transition-state theory on rev-vdW-DF2//r2SCAN+rVV10 predicts that the reaction O-H* + MoO2Cl2 → O-MoO2Cl* + HCl at a full inhibitor layer of trimethoxy(phenyl)silane (bound by SiPh(OMe)3 + H* → SiC8H11O2* + CH4O; 2.1 per nm²), less one molecule per cell, on amorphous SiO2 film surface with an areal OH density of 4.1/nm² (supercell area 1.45 nm², p_gas = 10 Pa) (remark: not checked against measurements; one patch of a glass that a learned potential made; the reference layer relaxed to a lower form; the slab has a lower form; with estimated vibrations) has an Arrhenius activation energy of the surface reaction starting from the adsorbed state at 400 °C of 0.80 eV, a common logarithm of the forward reaction rate coefficient (per second, from the adsorbed state) at 400 °C of 7.2, a log10 k_r (reverse reaction, k_r in s⁻¹) at 400 °C of 10.9, an E_a for desorption of the gaseous product (Arrhenius, 400 °C) of 0.31 eV, a lg(k_des/s⁻¹) for gaseous product desorption, T = 400 °C of 13.1 and a log10 of the reaction probability at 400 °C of -4.7.